cesium lithium oxide CsLiO [#139] by r²SCAN+U -> quadrupole coupling constant C_Q of ⁷Li 0.830 MHz
lithium cadmium oxide Li5Cd2O4 [#13] by DD-RSH-CAM with spin-orbit coupling -> calculated bandgap energy 2.48 eV